First-principles data

amorphous gallium-arsenic-tellurium (11 at.% Ga, 50 at.% As and 39 at.% Te) by r2SCAN with HSE06's shift (remark: a learned potential made the glass) => refractive index at 1550 nm 4.183
amorphous germanium-antimony-tellurium (36 at.% Ge, 27 at.% Sb and 37 at.% Te) by r2SCAN with HSE06's shift (remark: a learned potential made the glass) => refractive index at 1550 nm 5.202
amorphous germanium-tellurium (15 at.% Ge and 85 at.% Te) by r2SCAN with HSE06's shift (remark: a learned potential made the glass) => refractive index at 1550 nm 4.587
amorphous germanium-antimony-selenium (23 at.% Ge, 18 at.% Sb and 59 at.% Se) by r2SCAN with HSE06's shift (remark: a learned potential made the glass) => refractive index at 1550 nm 3.090
amorphous Ge14As7S56Te23 by r2SCAN with HSE06's shift (remark: a learned potential made the glass) => refractive index at 1550 nm 2.647
amorphous As47Se53 by r2SCAN with HSE06's shift (remark: a learned potential made the glass) => refractive index at 1550 nm 2.887
amorphous germanium-tellurium-selenium (19 at.% Ge, 54 at.% Te and 27 at.% Se) by r2SCAN with HSE06's shift (remark: a learned potential made the glass) => refractive index at 1550 nm 3.611
amorphous germanium-arsenic-selenium-sulfur (36 at.% Ge, 21 at.% As, 25 at.% Se and 18 at.% S) by r2SCAN with HSE06's shift (remark: a learned potential made the glass) => refractive index at 1550 nm 3.254
amorphous Ge30Sb18Te52 by r2SCAN with HSE06's shift (remark: a learned potential made the glass) => refractive index at 1550 nm 5.119
amorphous germanium-arsenic-tellurium-sulfur (14 at.% Ge, 23 at.% As, 23 at.% Te and 40 at.% S) by r2SCAN with HSE06's shift (remark: a learned potential made the glass) => refractive index at 1550 nm 2.807
amorphous Sb27Ge7Te66 by r2SCAN with HSE06's shift (remark: a learned potential made the glass) => refractive index at 1550 nm 4.938
amorphous germanium-tellurium-selenium (47 at.% Ge, 14 at.% Te and 39 at.% Se) by r2SCAN with HSE06's shift (remark: a learned potential made the glass) => refractive index at 1550 nm 3.872